Calculated properties

compound	space group	observed	method	remark	formation energy per atom [eV atom⁻¹]
strontium scandium tantalum oxide Sr$_{2}$ScTaO$_{6}$	I4/m	-	DFT-PBEsol	-	-3.29
Bi$_{2}$S$_{2}$Te	C2/m	-	PET-OMat-S+D3(BJ) (machine-learned potential)	-	-0.33
strontium palladium platinum hydride Sr$_{2}$PdPtH$_{8}$	C2/m	-	DFT-r2SCAN	-	-0.54
BaMg$_{2}$SbBi	P3m1	-	PBEsol+D3(BJ)	-	-0.71
magnesium zinc sodium fluoride MgZnNa$_{2}$F$_{6}$	Fm$\bar{3}$m	-	PET-MAD-S 1.6 (machine-learned potential)	-	-3.10
Zr2CrMn2Fe	C2/m	-	r2SCAN+rVV10	doubtful: it includes the strain energy of another functional's geometry	-0.13
HfPtPdZn intermetallic	I$\bar{4}$m2	-	DFT-PBEsol	-	-0.81
SnSiGe$_{2}$	Pmc2$_{1}$	-	DFT-HSE06	-	0.07
CaPd$_{2}$Ga$_{3}$ intermetallic	P6/mmm	-	PET-OMAD-S (machine-learned potential)	-	-0.68
Zr3TiAg2Cu2	I4mm	-	DFT-PBEsol	-	-0.10
CuNbVO6	P1	-	BEEF-vdW	-	-2.07
PtPdSi	F-43m	-	RPA@r2SCAN	-	-0.62
WAu$_{6}$Sn intermetallic	P4/mmm	-	DFT-PBEsol	-	0.27
W2C	R-3m	W2C (hexagonal): formation enthalpy -26.4 kJ/mol (298 K)	DFT-HSE06	-	0.03
potassium palladium platinum telluride K$_{2}$Pd$_{2}$PtTe$_{4}$	C2/m	-	DFT-r2SCAN	-	-0.70
rubidium aluminum sulfide RbAlS$_{2}$	C2/c	-	r2SCAN+D4	-	-1.56
erbium iridium silicide ErIrSi$_{3}$	I4mm	-	DFT-r2SCAN	-	-0.76
Ti2NbCuAl4	Pmmm	-	DFT-PBEsol	-	-0.38
zinc tin silicide Zn$_{5}$SnSi	P4/mmm	-	DFT (LDA)	-	0.18
potassium copper sulfide KCu$_{3}$S$_{2}$	P$\bar{3}$m1	-	DFT-r2SCAN	-	-0.61
WPt$_{3}$Zn$_{2}$ intermetallic	P4/mmm	-	PET-OMat-S (machine-learned potential)	-	-0.45
bismuth scandium fluoride BiScF$_{6}$	R$\bar{3}$	-	DFT-HSE06	-	-3.32
hafnium zirconium carbide Hf$_{2}$Zr$_{2}$C	P$\bar{3}$m1	-	DFT-PBEsol	-	-0.41
sodium gallium tin sulfide NaGaSnS$_{4}$	I$\bar{4}$	-	mBEEF	-	-0.82
BGe$_{2}$P	I$\bar{4}$2d	-	WC	-	0.00
cadmium zinc indium oxide CdZn$_{2}$In$_{2}$O$_{6}$	R3m	-	DFT-r2SCAN	-	-1.57
Ti6Zn2C	P4/mmm	-	DFT-PBEsol	-	-0.34
La3Au3Bi2SbH3	R3	-	vdW-DF2	-	-0.60
cesium cadmium sulfide Cs$_{2}$CdS$_{2}$	Ibam	-	r2SCAN+D3(BJ)-ATM	doubtful: it includes the strain energy of another functional's geometry	-1.26
magnesium zinc yttrium oxide MgZnY$_{4}$O$_{8}$	F$\bar{4}$3m	-	optPBE-vdW	-	-3.25
CrMn2Pd	Fm-3m	-	DFT-r2SCAN	-	0.09
Cu2Ga2SeS3	C2	-	r2SCAN+D3(BJ)-ATM	-	-0.71